PBEsol gives a (101)-cut slab of scandium antimonide (Sc2Sb) (about 7 Å thick, with yttrium in place of the outermost scandium) a density of states within about 0.2 eV of the Fermi level of 1.727 states/eV per atom.

HSE06 predicts that Ag_Al in Nb2AlC MAX phase in P63/mmc (x_Ag = 12.5%) has a density of states within about 0.4 eV of the Fermi level of 0.332 states/eV per atom.

r2SCAN+SOC gives neutral Cu_Ge (site 2 of 3) in calcium copper zinc germanide (Ca2Cu3ZnGe4) in P-4m2 (30 atoms/cell) a density of states within about 0.4 eV of the Fermi level of 0.316 states/eV per atom.

HSEsol predicts that the (010) surface of LiP in P21/c (4.9 Å film) has an ionization potential of 4.44 eV.

PBEsol predicts that a (11-20) slab of strontium zinc bismuth hydride (SrZnBiH) in P3m1 (film 6.7 angstroms in thickness) has an ionization potential of 4.23 eV.

PET-OMat-S (machine-learned potential) gives neutral Ru_Sc in Sc3Ru2In3 intermetallic in P31m (24-atom supercell, referenced to the pure elements) a defect formation energy of 1.85 eV.

r2SCAN+rVV10 gives a (100) slab of iron(II) selenate in Pmn21 (film 11.9 angstroms in thickness) (remark: not the ground state) an electron affinity of 4.62 eV.

PBEsol predicts that a neutral Mg vacancy in Ca6MgGa in I4/mmm (32-atom cell) has a density of states within about 0.4 eV of the Fermi level of 0.938 states/eV per atom.

HSE06 predicts that neutral Vac_Ir in TiIr2Cu intermetallic in P4/mmm (32 atoms/cell) has a density of states within about 0.4 eV of the Fermi level of 0.541 states/eV per atom.

PBEsol gives VFe2Ni3 intermetallic in P4/mmm a net moment of 1.04 μB per atom.

r²SCAN gives neutral Vac_P (7-fold site) in strontium magnesium phosphide (SrMg5P4) in P-3m1 (40 atoms/cell) (remark: doubtful: the k-mesh, or the interpolation on it, may be too coarse) a net spin moment of the cell of 1 μB and a largest spin moment on one atom of 0.060 μB.

HSE06 predicts that MgCu2SiS2Se2 in C2 has a calculated widest gap near the Fermi level of 2.515 eV and a calculated gap between filled and empty levels of 2.515 eV.

r²SCAN gives CaRhSb2 in P4/nmm a volume of 24.2 Å³ per atom.

r²SCAN gives HfPdCuIn intermetallic in F-43m a density of states within about 0.4 eV of the Fermi level of 0.376 states/eV per atom.

r²SCAN gives ordered Sr0.5Ca0.5AsP2 in P1 a mean electron mass of 0.35 electron masses.

TM gives Ag_Pt in LaPt4Zn intermetallic in F-43m (1 in every 16 substituted) a density of states within about 0.4 eV of the Fermi level of 0.401 states/eV per atom.

HSE06 predicts that Tl_Al in BaAl intermetallic in R-3m (1 in every 14 substituted) has a substitution energy of -0.09 eV.

PBEsol gives neutral La_Mg in MgLaPd intermetallic in P-62m (27-atom supercell, referenced to the pure elements) a defect formation energy of 0.66 eV.

HSE06 predicts that neutral Vac_Cd (site 2 of 3) in magnesium cadmium telluride (MgCd5Te6) in P-4m2 (24-atom supercell, referenced to the pure elements) (remark: doubtful: it includes the strain energy of another functional's geometry) has a defect formation energy of 3.53 eV.

optB88-vdW gives a (001) slab of lanthanum chromium oxide (La2CrO6) in C2/c (film 16.0 angstroms in thickness) an ionization potential of 5.26 eV.

PBEsol+DMFT predicts that YFeB in P4/nmm has a largest lasting moment of a d shell in the paramagnet of 0.446 μB, a largest instantaneous moment of a d shell of 1.766 μB and a mass enhancement of the quasiparticles of 1.334.

r²SCAN predicts that TiPd4 in I4/m has a density of states within about 0.2 eV of the Fermi level of 0.940 states/eV per atom.

PBEsol predicts that yttrium nickel germanide (Y6NiGe2) in P-62m has an elastic constant C33 of 90.88 GPa, an elastic constant C44 of 42.43 GPa, a highest zone-centre vibration of the computed cell of 174.7 cm⁻¹, a Poisson's ratio (Hill average) of 0.317, a longitudinal speed of sound in a polycrystal of 4.272 km/s and a transverse speed of sound in a polycrystal of 2.212 km/s.

r²SCAN predicts that Cd_Mg in MgYAu2 intermetallic in P63/mmc (1 in every 8 substituted) has a density of states within about 0.4 eV of the Fermi level of 0.503 states/eV per atom.

r²SCAN predicts that N_O (site 3 of 4) in vanadium titanium molybdenum oxide (V2TiMoO8) in Cmm2 (1 in every 16 substituted) has a lattice constant a of 6.519 Å, a lattice constant b of 6.557 Å, a lattice constant c of 5.840 Å, a mean distance from the doped site to its 3 nearest neighbours of 1.917 Å and a change in volume per atom of 0.410 %.

PBEsol predicts that a (10-11) slab of Ba2SH2 in P-3m1 (film 10.2 angstroms in thickness) has an electron affinity of 0.78 eV.

HSE06 gives Al_Ge in Pd6Ge2As in P31m (1 in every 12 substituted) (remark: doubtful) a density of states within about 0.4 eV of the Fermi level of 0.184 states/eV per atom.

HISS gives a (110) slab of Ti2MoFe intermetallic in P4/mmm (film 8.5 angstroms in thickness) a calculated band gap of 0.00 eV.

r2SCAN+rVV10 predicts that Ga3Al3N5Sb in P3m1 has a lattice constant a of 3.126 Å and a lattice constant c of 19.06 Å.

PBEsol gives YRhBi2 intermetallic in P4/nmm a bulk modulus of 76 GPa.

HSE06 gives Hg_Na (site 2 of 2) in sodium strontium tin iodide (Na2SrSnI6) in R3 (1 in every 6 substituted) a calculated widest gap near the Fermi level of 1.764 eV, a calculated gap between filled and empty levels of 0.673 eV, a net spin moment of the cell of 1 μB and a largest spin moment on one atom of 0.432 μB.

HSE06 gives Sb_As (next to 4 Ga) in ordered Ga0.8Al0.2P0.6As0.4 in Cm (1 in every 6 substituted) a calculated widest gap near the Fermi level of 1.989 eV and a calculated gap between filled and empty levels of 1.989 eV.